hexagonal Nb2CN [P-6m2]
functional: SOGGA
DOS within ~0.4 eV of EF: 0.396 states/eV per atom